Within rev-vdW-DF2, substitutional C on the Ta site 3.3 Å below the N-terminated ε-TaN(10$\bar{1}$1) surface (off-site relaxation of C) is found to have a C–Ta NN distance of 1.96 Å.